Computed values

Crystal & System & Method & (-/3-) transition level above the valence band [eV] \\
\hline
ferroelectric orthorhombic hafnium dioxide & (F$_{O}$–Sr$_{Hf}$) defect complex & PBE0 & 6.14 \\